Simulation summary

1. 4H-SiC [P6_3mc, No. 186], H_{i}-P_{Si} associate, 4H polytype, charge +1, spin 1/2, on the hexagonal site of Si, about C3v symmetry, nucleus: C with 4 Si at 1.86 to 1.89 Å, 4.36 Å from the atom with the most spin, mean of 3 alike: PBEsol on HSE06 geometries (remark: this charge is never the stable one) isotropic ¹³C hyperfine coupling a 16.7 MHz, axial ¹³C hyperfine coupling b (A∥ = a + 2b) 2.27 MHz, net spin on the atom (in its Voronoi cell) 0.023 electrons